Ge1 Mn1 Nb1(112̄1) in P6̄2m, #189 (terminated by 2 Ge, with 2 Nb beneath) was studied in DFT-r2SCAN, where its work function equals 4.5 eV.
Fe6 Ge4 Zr1(101̄1) in R3̄m, #166 (terminated by a half layer of Zr, with Fe beneath) was studied in DFT-r2SCAN, where its work function equals 3.9 eV.
Ge2 Pt2 Th1(100) in P4/nmm, #129 (Ge2 Pt2 Th1-terminated, with Ge2 Pt2 Th1 beneath) was studied in DFT-r2SCAN, where its work function equals 4.2 eV.
Within r2SCAN+rVV10, Ba1 Mn1 Sb2(105) in I4/mmm, #139 (Mn-terminated, with BaSb beneath) is found to have a work function of 3.0 eV.
Au1 Gd1 In1(112̄1) in P6̄2m, #189 (AuIn-terminated, with Gd beneath) was studied in DFT-r2SCAN, where its work function equals 4.1 eV.
Within DFT-r2SCAN, Mn1 O8 Sb2 Sn1(110) in Cmmm, #65 (terminated by 2 O, with 2 Sb beneath) is found to have a work function of 5.7 eV.
Cu4 In1 Mg1(111) in F4̄3m, #216 (terminated by 3 Cu, with In beneath) was studied in DFT-r2SCAN, where its work function equals 4.4 eV.
Within DFT-r2SCAN, As2 C2 Cr1 Ti3(101̄0) in P3m1, #156 (terminated by As (out of Ti₂As), with TiCr (out of TiCrAs) and 2 C beneath) is found to have a work function of 4.7 eV.
Within DFT-r2SCAN, Mn1 Nb1 P1(100) in Pnma, #62 (Nb-terminated, with Nb beneath) is found to have a work function of 4.1 eV.
The (001) surface of LaRu2B2 in Fddd (ending in Ru over LaB2) was studied in DFT-r2SCAN, where its work function equals 3.3 eV.
The (10-10) surface of MnPd5 in P-62m (ending in 2 Pd over MnPd) was studied in DFT-r2SCAN, where its work function equals 4.7 eV.
Within DFT-r2SCAN, the (010) surface of FePd5 in Cmmm (ending in 2 Pd over FePd) is found to have a work function of 4.8 eV.
The (100) surface of MgRuO4 in Pnc2 (ending in Mg over O) was studied in DFT-r2SCAN, where its work function equals 3.8 eV.
Within DFT-r2SCAN, Ni4 Sc3 Si4(001) in Immm, #71 (ScSi₂-terminated, with Sc beneath) is found to have a work function of 4.4 eV.
purple bronze TlMo₆O₁₇(101̄2) (O-terminated, with O, Tl (out of TlO) and MoO beneath) was studied in DFT-r2SCAN, where its work function equals 4.3 eV.
Within DFT-r2SCAN, Co2 Gd1 Si2(001) in I4/mmm, #139 (Si-terminated, with 2 Co beneath) is found to have a work function of 4.7 eV.
Cu1 F1 Mn1 O3(011) in Imma, #74 (terminated by a half layer of F, with 2 O beneath) was studied in DFT-r2SCAN, where its work function equals 7.8 eV.
The (001) surface of LaPd2O4 in I41/a (ending in 2 O over 2 Pd) was studied in DFT-r2SCAN, where its work function equals 6.6 eV.
Within DFT-r2SCAN, Au3 Ca3 In1(100) in Pnma, #62 (Au-terminated, with In beneath) is found to have a work function of 3.7 eV.
Within DFT-r2SCAN, beta-niobium monohydride(110) (terminated by a half layer of NbH₂, with Nb beneath) is found to have a work function of 4.0 eV.
Ga2 O4 V1(001) in Imma, #74 (terminated by 2 O, with 2 V beneath) was studied in DFT-r2SCAN, where its work function equals 3.3 eV.
hexagonal zirconium ruthenium phosphide(0001) (Ru₃P₂-terminated, with Zr₃P beneath) was studied in DFT-r2SCAN, where its work function equals 4.9 eV.
The (001) surface of Cu₂GeSe₃ (copper germanium selenide) in Cc, #9 (terminated by 3 Se, with Ge beneath) was studied in DFT-r2SCAN, where its work function equals 5.9 eV.
Ir1 Nd1 Si1(100) in P2₁3, #198 (Ir-terminated, with Nd beneath) was studied in DFT-r2SCAN, where its work function equals 3.6 eV.
The (100) surface of Fe2AlO4 spinel in Fd-3m (ending in half a plane of Fe2O4 over Al) was studied in DFT-r2SCAN, where its work function equals 6.5 eV.
The (11-1) surface of Cu2HgSnSe3S in Cm (ending in S over Cu) was studied in DFT-r2SCAN, where its work function equals 6.0 eV.
Within DFT-r2SCAN, Ca1 Pt1 Sr1(100) in Pnma, #62 (Sr-terminated, with Ca beneath) is found to have a work function of 2.7 eV.
As7 Ga8 N1(111) in F4̄3m, #216 (Ga-terminated, with As₃N beneath) was studied in DFT-r2SCAN, where its work function equals 5.6 eV.
Within DFT-r2SCAN, the (111) surface of Ru2FeAl in Fm-3m (ending in half a plane of Ru over Fe) is found to have a work function of 4.3 eV.
Within DFT-r2SCAN, Al2 Pd1 Y1(021) in Cmcm, #63 (Y-terminated, with Al beneath) is found to have a work function of 3.6 eV.
cubic Laves phase NbCo₂(110) (Co-terminated, with NbCo beneath) was studied in DFT-r2SCAN, where its work function equals 4.5 eV.
Within DFT-r2SCAN, the (10-11) surface of ScMn6Ge6 in P6/mmm (ending in 2 Ge over 3 Mn) is found to have a work function of 4.6 eV.